{"formula": "La2RuCu", "sg": "Fm-3m", "xc": "PBEsol", "magnetic moment [μB per atom]": 0.00}